HSE06 run on Ga₄Te₅Se (P1) finished: computed band-gap energy = 1.56 eV
r²SCAN run on ScPtCuIn (F-43m), on the lattice of ScPtPdIn finished: softest optical mode frequency at q = 0 (negative if unstable) = 68.68 1/cm, EPC constant λ = 0.734, mean free path of electrons at room temperature = 3.775 nm
LDA (VWN) run on Ir₃Mn (P4/mmm) (remark: not the ground state) finished: electronic DOS in a window of about ±0.4 eV centered on the Fermi energy = 1.027 states/eV per atom, highest spin magnetic moment among all atomic sites = 2.034 Bohr magnetons
SevenNet-l3i5 (machine-learned potential) run on Y₄CS₂ (Cmmm) finished: K_0 = 47 GPa
HSE06 run on CrLu₂O₆ (I4̄2m), +1.5% shear, axes [110] and [001] finished: computed band-gap energy = 3.55 eV
LDA run on ZnMoO4 (I41/a) finished: directionally averaged hole effective mass (harmonic mean) = 1.990 m0
PET-OMat-S (machine-learned potential) run on In₂Ru₂LaB (P4/mmm) (remark: without LO-TO splitting) finished: highest phonon wavenumber at q = 0 (without LO–TO splitting) = 443 1/cm
LAK run on WYO₄ (Cmmm) finished: computed band-gap energy = 0.00 eV
PET-OMAD-S (machine-learned potential) run on SnPb2SiO8 (Cmmm) finished: G_H = 68.87 GPa, VRH-averaged elastic modulus E = 182.2 GPa, Poisson's ratio (Hill) = 0.323, speed of sound (longitudinal, polycrystalline) = 5.740 km/s, transverse wave speed c_T in a polycrystalline solid = 2.938 km/s, θ_D from elastic constants = 428.6 K
optB88-vdW run on BaGaSi (Pmmm) finished: computed band-gap energy = 0.00 eV
PET-OMat-S (machine-learned potential) run on Ga₇P₃As₂Sb₂ (R3m), +3.6% shear, axes [112̄0] and [0001] finished: softest optical mode frequency at q = 0 (negative if unstable) = 30.40 1/cm
PBEsol run on AlZnCu₄ (C2/m), +0.75% equibiaxial strain in (100) finished: maximum first-shell Zn–neighbour separation r_max = 2.686 Å, lattice strain Δd/d_0 of the (100) planes = -0.666 %